{"compound": "C3 Ta1 Ti4 V1", "space_group": "P3m1", "method": "PBEsol", "density of states N(E) averaged over approximately E_F ± 0.2 eV [states/eV per atom]": 1.014, "degree of spin polarisation around E_F [%]": 0.24, "maximum local spin moment [Bohr magnetons]": 0.112}
{"compound": "Rh1 Sb1 V1", "space_group": "F-43m", "system": "at 2.5 GPa", "method": "r2SCAN", "density of states N(E) averaged over approximately E_F ± 0.2 eV [states/eV per atom]": 0.686, "average Fermi velocity [10⁵ m/s]": 2.008, "degree of spin polarisation around E_F [%]": 99.76, "maximum local spin moment [Bohr magnetons]": 1.248}
{"compound": "Cu1 Ni4 Y1", "space_group": "F-43m", "method": "revTPSS", "density of states N(E) averaged over approximately E_F ± 0.2 eV [states/eV per atom]": 1.077}
{"compound": "Se4 Sn1 Ti1", "space_group": "C2/m", "system": "+2.4% biaxial strain in the (100) plane", "method": "HSEsol+SOC", "density of states N(E) averaged over approximately E_F ± 0.2 eV [states/eV per atom]": 0.221}
{"compound": "P1 Si2 Ti6", "space_group": "P-62m", "system": "on the lattice of Ti6Ga2P", "method": "LDA", "density of states N(E) averaged over approximately E_F ± 0.2 eV [states/eV per atom]": 0.551}
{"compound": "V4MoC4", "space_group": "I4/m", "method": "SCAN+rVV10", "density of states N(E) averaged over approximately E_F ± 0.2 eV [states/eV per atom]": 0.450}
{"compound": "Ge1 Sc1", "space_group": "Cmcm", "system": "+1.6% biaxial strain in the (001) plane", "method": "LDA", "density of states N(E) averaged over approximately E_F ± 0.2 eV [states/eV per atom]": 0.491, "average Fermi velocity [10⁵ m/s]": 4.506, "energy relative to the unstrained structure [meV per atom]": 5.725, "mean in-plane normal stress in the tension-positive convention [GPa]": 3.256}
{"compound": "rock-salt InN", "space_group": "Fm-3m", "system": "+3% uniaxial strain along [110]", "method": "PBEsol+D3", "density of states N(E) averaged over approximately E_F ± 0.2 eV [states/eV per atom]": 0.020, "energy relative to the unstrained structure [meV per atom]": 8.975, "axial stress under uniaxial loading (tensile positive) [GPa]": 7.742}
{"compound": "Pt1 Rh1 V1 W1", "space_group": "Pmmm", "method": "HSE12s", "density of states N(E) averaged over approximately E_F ± 0.2 eV [states/eV per atom]": 0.387, "average Fermi velocity [10⁵ m/s]": 7.280}
{"compound": "Cu1 Mo1 Pt1 Ti1", "space_group": "Pmmm", "method": "r²SCAN+rVV10", "density of states N(E) averaged over approximately E_F ± 0.2 eV [states/eV per atom]": 0.683, "average Fermi velocity [10⁵ m/s]": 4.140}
{"compound": "Au1 Ca1 Si1", "space_group": "P4/nmm", "system": "on the lattice of CaRhSi", "method": "LDA", "density of states N(E) averaged over approximately E_F ± 0.2 eV [states/eV per atom]": 0.521}
{"compound": "As1 La1 Ta1", "space_group": "P4/nmm", "system": "on the lattice of LaZrAs", "method": "r2SCAN", "density of states N(E) averaged over approximately E_F ± 0.2 eV [states/eV per atom]": 1.038, "ħω_p (directional average) [eV]": 3.495, "free-carrier plasma energy in the ab plane [eV]": 3.734, "c-axis Drude plasma frequency [eV]": 2.960, "direction-averaged ρλ [10⁻¹⁶ Ω m²]": 13.82, "ρ_0λ within the basal plane [10⁻¹⁶ Ω m²]": 11.76}
{"compound": "Ge1 Lu3 Se2", "space_group": "Immm", "method": "HSE06", "density of states N(E) averaged over approximately E_F ± 0.2 eV [states/eV per atom]": 0.211, "Voigt–Reuss–Hill shear modulus [GPa]": 53.65, "Young's modulus E in the Hill approximation [GPa]": 131.2, "ν (Hill average)": 0.223, "aggregate compressional wave velocity V_P [km/s]": 4.076, "S-wave velocity of the polycrystalline material [km/s]": 2.434}
{"compound": "Ca1 Ga1 Sc1 Zn1", "space_group": "F-43m", "method": "r2SCAN", "density of states N(E) averaged over approximately E_F ± 0.2 eV [states/eV per atom]": 0.463, "average Fermi velocity [10⁵ m/s]": 4.902, "ħω_p (directional average) [eV]": 4.142, "direction-averaged ρλ [10⁻¹⁶ Ω m²]": 17.25}
{"compound": "Pd5 Se2 Sn1", "space_group": "I4/mmm", "system": "+3% biaxial strain in the (001) plane, other dimensions held", "method": "rev-vdW-DF2", "density of states N(E) averaged over approximately E_F ± 0.2 eV [states/eV per atom]": 0.532}
{"compound": "Ag1 Ca3 Ga2", "space_group": "P4/mmm", "method": "r2SCAN", "density of states N(E) averaged over approximately E_F ± 0.2 eV [states/eV per atom]": 0.455, "ħω_p (directional average) [eV]": 5.709, "free-carrier plasma energy in the ab plane [eV]": 5.958, "c-axis Drude plasma frequency [eV]": 5.174, "direction-averaged ρλ [10⁻¹⁶ Ω m²]": 12.88, "ρ_0λ within the basal plane [10⁻¹⁶ Ω m²]": 11.56}
{"compound": "Ta3 W2", "space_group": "I4/mmm", "method": "HSE06", "density of states N(E) averaged over approximately E_F ± 0.2 eV [states/eV per atom]": 0.751}
{"compound": "Au2 Rh1 Sc1", "space_group": "P4/mmm", "system": "+1.5% uniaxial strain along [110]", "method": "PBEsol", "density of states N(E) averaged over approximately E_F ± 0.2 eV [states/eV per atom]": 0.140, "energy relative to the unstrained structure [meV per atom]": 1.249, "axial stress under uniaxial loading (tensile positive) [GPa]": 1.761}
{"compound": "Au4 Bi4 Si1 Sn1", "space_group": "Pm", "system": "+1.5% biaxial strain in the (001) plane, other dimensions held", "method": "PBEsol", "density of states N(E) averaged over approximately E_F ± 0.2 eV [states/eV per atom]": 0.475, "energy relative to the unstrained structure [meV per atom]": 4.582, "mean in-plane normal stress in the tension-positive convention [GPa]": 1.858}
{"compound": "O1 Sc6", "space_group": "P-31m", "method": "MVS", "density of states N(E) averaged over approximately E_F ± 0.2 eV [states/eV per atom]": 1.308}
{"compound": "Ba1 Ga2 Pd2 Sr1", "space_group": "P-3m1", "method": "SCAN+rVV10", "density of states N(E) averaged over approximately E_F ± 0.2 eV [states/eV per atom]": 0.610}
{"compound": "Ag2 In4 Zr1", "space_group": "P4/mmm", "method": "LDA", "density of states N(E) averaged over approximately E_F ± 0.2 eV [states/eV per atom]": 0.308}
{"compound": "Cu2 Ir1 Zn1", "space_group": "P4/mmm", "method": "BEEF-vdW", "density of states N(E) averaged over approximately E_F ± 0.2 eV [states/eV per atom]": 0.515, "average Fermi velocity [10⁵ m/s]": 4.841}
{"compound": "Co1 Nb3", "space_group": "Fm-3m", "method": "mBEEF", "density of states N(E) averaged over approximately E_F ± 0.2 eV [states/eV per atom]": 0.745, "average Fermi velocity [10⁵ m/s]": 3.062}